At the HSE06 level, a Si atom (bonded to 3 C at 1.80 to 1.83 Å; 3.2 Å from the defect's centre; 1.1 Å into the 4H-SiC from the interface at the Si face (0001) of 4H-SiC) at interstitial C (charge +2; 1.4 Å into the amorphous SiO2 from the interface at the Si face (0001) of 4H-SiC) in a stack of SiO2/4H-SiC (polar faces) (remark: one small model of the interface; a bond of the stack has broken) shows a ground-state Si partial charge from intrinsic atomic orbitals of 1.14 e.

At the HSE06 level, a Si atom (bonded to 1 H at 1.48 Å, 1 O at 1.62 Å and 2 Si at 2.30 to 2.31 Å; bonded to the added H; 2.3 Å into the Si from the interface) at a regular Si-Si bond with added H (charge 0; spin moment 1 μB; 1.8 Å into the Si from the interface) in a stack of SiO2 on Si(001) (model 2) (remark: one small model of the interface; atoms move off their sites; the passivant doesn't stay bonded at the defect; the named bond stays whole, and another breaks) shows a ground-state Si partial charge from intrinsic atomic orbitals of 0.70 e.